Simulation summary

Compound & Symmetry & Theory & Remark & Formation energy [eV/atom] \\
\hline
orthorhombic Ca2GaGe & Amm2, No. 38 & DFT-PBEsol & - & -0.63 \\
hexagonal TaNb5Te6 & P-62m, No. 189 & DFT-r2SCAN & - & -0.14 \\
monoclinic ordered Sn0.5Si2.5Pb & Cm, No. 8 & DFT-HSE06 & - & 0.27 \\
Al2Zr2O7 & Fd-3m & optB88-vdW & doubtful: it includes the strain energy of another functional's geometry & -2.69 \\
orthorhombic MgTaCu2 & Pmmm, No. 47 & MS-B86bl & - & 0.04 \\
tetragonal Ag2CuSnS4 & I-4, No. 82 & SevenNet-l3i5 (machine-learned potential) & - & -0.23 \\
trigonal LiScS2 & P-3m1, No. 164 & SCAN & - & -2.05 \\
tetragonal YRuIn5 & P4/mmm, No. 123 & DFT-HSE06 & - & -0.40 \\